At the r2SCAN+rVV10 level, tetragonal (P42/nmc) ZrO2 with Ga on 3.12% of the cation sites and V on 3.12% of the cation sites (stress-free, one quasi-random Zr30GaVO64 cell) shows a mean Bader charge of Ga of 1.99 e, a mean Bader charge of Zr of 2.70 e, a mean Bader charge of V of 2.32 e and a mean Bader charge of O of -1.33 e. According to r2SCAN+rVV10, layered hexagonal (held flat) GaN with Mg on 25% of the cation sites and Mo on 8.33% of the cation sites (stress-free, one quasi-random Ga32Mg12Mo4N48 cell) (remark: an electronic state is unsure) has a mean Bader charge of Ga of 1.68 e, a mean Bader charge of Mo of 2.24 e, a mean Bader charge of Mg of 1.71 e and a mean Bader charge of N of -1.73 e.